Calculated properties

[DFT (PBEsol)] cubic AlRu (space group No. 221), step along [1-11] on the (110) surface, unreconstructed, monatomic step, from vicinal (4 3 -1), terrace width 8.5 Å (remark: such dipoles came out smaller than the few measured ones): step dipole moment per period (positive if it lowers the work function) = 0.087 D
[rev-vdW-DF2 on r²SCAN+rVV10 geometries] HfSiO₄ with an amorphous structure, reaction Hf-O + NH3 → Hf-NH2 + H-O of one molecule with one Hf-O bond, for cleavage of one 1.97 Å bond chosen for its low transition- and final-state energies, with attack on Hf bound to 6 O and the leaving O bridging 2 Hf at 107° (remark: barely checked against measurements; a learned potential made the glass; other bonds change too; probably about 0.2 eV too low, to judge by coupled cluster on molecules; the search is unsure in glasses with a metal; includes the molecule's move from another atom, where it may react more easily; the attacked bond doesn't fully break): activation barrier (from the molecule's lowest state beside the bond) = 1.80 eV
[hybrid DFT (HSE06)] HfO2/SiO2 on Si(001) (model 2), Si atom (bonded to 2 O at 1.63 to 1.64 Å and 2 Si at 2.34 to 2.37 Å; 0.5 Å into the Si from the Si/SiO2 interface at the channel's lower face) in a stack (remark: one small model of the interface): intrinsic-atomic-orbital (IAO) charge of Si (ground state) = 1.10 e
[TASK on r²SCAN geometries] Sb-doped Si (Fd-3m, 3.12 at.% substitutional Sb, 1.5×10²¹ cm⁻³), periodic dopants in the neutral charge state, lattice vectors of the r2SCAN-relaxed undoped host, spin-orbit effects omitted (remark: the same calculation in HSE06 missed its lab check): optical effective mass (undoped host with as many electrons in rigid bands) = 0.360 m_e, unscreened plasma energy (undoped host with as many electrons in rigid bands) = 2.44 eV
[r²SCAN+rVV10//rev-vdW-DF2] elementary step MoF₄* + * → MoF₃* + F* on Mo(110) (remark: the same calculation in rev-vdW-DF2 missed its lab check): activation barrier from the adsorbed reactant = 0.53 eV
[r²SCAN+rVV10] a-TiO₂ with an OH site density of 4.1 sites/nm², reaction [C6H6N]* + MoO2Cl2 → Cl* + [C6H6N]MoO2Cl at a full inhibitor layer of aniline (bound by aniline + OH* → C6H6N* + H2O; 2.7 per nm²), less one molecule per cell,, 1.46 nm² surface unit cell (remark: not checked against measurements; one patch of a glass that a learned potential made; the separated products may be too high): reaction energy (from the separated reactants to the separated products) = -0.27 eV
[r²SCAN with HSE06 band edges] monoclinic Ga₂O₃, Gd-on-Ga substitution (GdGa), 4i Wyckoff site, 6 O neighbours, mean distance 2.00 Å, most favourable growth conditions, Δμ_Gd = -4.84 eV and Δμ_Ga = -0.17 eV relative to the elemental phases (remark: the guest's 4f shell is frozen; not checked against measurements): formation energy with Fermi level at valence band top (charge 0) = 1.74 eV, formation energy with Fermi level in mid gap = 1.74 eV
[PBE0-D3(BJ)] gaseous Ti(OEt)4: Ti-O distance (centre to ligand) = 1.797 Å, intrinsic atomic orbital charge on the central Ti = 1.49 e, Bader charge on the central Ti = 2.32 e
[ωB97X-D3(BJ)] gaseous Mo(OAc)2, name: bis(acetato)molybdenum: Mo-O distance (center to ligand) = 2.157 Å, smallest O-Mo-O angle = 61 degrees, largest O-Mo-O angle = 180 degrees
[r²SCAN+rVV10 on rescaled rev-vdW-DF2 geometries] substitutional As at a site 4.1 Å below the Cu(111) surface (remark: the same calculation in rev-vdW-DF2 missed its lab check on pure metals): substitution energy (As taken from gaseous AsH3 minus 3/2 H2, Cu returned to solid Cu) = -0.36 eV
[transition-state theory on optB88-vdW//r²SCAN+rVV10 (no better than guessing on published processes)] bare Ru(0001) against amorphous Si₃N₄ having 4.3 NH₂ and 4.3 NH sites per nm², initial uptake of bis(ethylcyclopentadienyl)ruthenium after the inhibitor benzotriazole (100 Pa; a layer with a one-molecule gap in each cell wherever it stays), p_precursor = 10 Pa (remark: r2SCAN+rVV10 missed its lab check on sticking probabilities; first steps on ideal surfaces, not a film's selectivity; one patch of a glass that a learned potential made; the slab has a lower form; this approach missed its lab check on selectivity; uptake on Ru(0001) may be too high): log10 of the uptake rate on Ru(0001) over that on Si3N4 (250 °C) = 19.4, log10 of the uptake rate on Ru(0001) over that on Si3N4 (350 °C) = 17.2
[LAK ΔSCF on r²SCAN geometries] InGaZnO₄ in a low-density amorphous state at 5.53 g/cm³, In atom (with a share of the trapped electrons; neighbours O at 2.14, 2.23 and 2.25 Å; nearest metal Zn at 2.67 Å; 2.87 Å from the defect) at an O vacancy holding one H (charge -1; as H on metal; the missing O was bonded to 1 In, 1 Ga and 1 Zn; nearest metals Zn at 1.8 Å, In at 2.4 Å, Ga at 2.8 Å, In at 2.9 Å and Zn at 3.0 Å) (remark: not checked against measurements; a learned potential made the glass; metals trap two of the electrons, and in HSE06 such forms are almost never as stable as charge +1; includes a lasting rearrangement of the glass; without the cell's charged background, about 0.2 eV higher per unit of positive charge): core-level In 3d binding-energy shift (relative to its element's mean in the defect-free film) = -0.54 eV
[PBEsol ΔSCF on r²SCAN geometries] rutile O₂Sn, Nb-on-Sn substitution neighboring an Al-on-Sn substitution (NbSn–AlSn), charge 0, atom: Al with 6 O at 1.91 to 2.09 Å, part of the defect (remark: such values missed their lab check, which had only other elements): core-level Al 2p binding-energy shift (relative to Al on Sn's site at charge -1) = 0.72 eV
[r²SCAN ΔSCF] a-InGaZnO (In:Ga:Zn = 4:1:1), In atom (with a share of the trapped electrons; neighbours O at 2.07, 2.21, 2.24 and 2.33 Å; nearest metal In at 2.84 Å; 2.47 Å from the defect) at interstitial H (charge -1; as a hydroxyl; nearest metals In at 2.4 Å, In at 2.5 Å, In at 2.8 Å, In at 2.9 Å and In at 2.9 Å) (remark: not checked against measurements; a learned potential made the glass; it may ionize in a larger cell; metals trap two of the electrons, and in HSE06 such forms are almost never as stable as charge +1; includes a lasting rearrangement of the glass; without the cell's charged background, about 0.2 eV higher per unit of positive charge): core-level In 3d binding-energy shift (relative to its element's mean in the defect-free film) = -0.39 eV
[HSE06-D3(BJ)//r²SCAN+rVV10] a-HfO₂ with an OH site density of 6.7 sites/nm², reaction Hf(NMe2)4 → HfC8H24N4(H)* (in which the surface's O-H bond parts, with what it took from the surface in brackets; Hf(NMe2)4 = tetrakis(dimethylamido)hafnium) at a full inhibitor layer of trichloro(propyl)silane (bound by Si(nPr)Cl3 + H* → SiC3H7Cl2* + HCl; 2.5 per nm²), less one molecule per cell,, 1.19 nm² surface unit cell (remark: not checked against measurements; one patch of a glass that a learned potential made): transition-state energy (relative to the separated reactants) = -0.89 eV, activation barrier (from the adsorbed state) = 0.25 eV, shift of the transition-state energy by the inhibitor (inhibited less uninhibited surface, each at its best site) = 1.58 eV
[DFT (r2SCAN)] In-site-doped InP (F-43m) with 3.1×10²⁰ Ge atoms per cm³ (1.56% of that sublattice), ordered neutral dopants, r2SCAN+rVV10 lattice parameters of the pristine host, spin-orbit coupling neglected (remark: not checked against measurements; its carriers are neither clearly free nor bound): band velocity relative to the undoped band's (corrected for the array's band folding, conduction band, at the level that one electron per dopant would reach) = 0.95, spectral weight kept by the unfolded band (conduction band, at the level that one electron per dopant would reach) = 77 %, share of the band on Ge (conduction band, at the level that one electron per dopant would reach) = 1.9 %, share of the band on the replaced atom before doping (conduction band, at the level that one electron per dopant would reach) = 0.9 %